crystal	space group	theory	bulk modulus [GPa]
F4 K3 Tl1	Pm-3m, cubic	PET-MAD-S 1.6 (machine-learned potential)	35